Task: estimate the r2SCAN result for Pu3PN3 in R-3, rhombohedral.
Answer: N 2p orbital occupancy per atom 3.7 and centre of gravity of the occupied N 2p states with respect to the top of the valence band -3.07 eV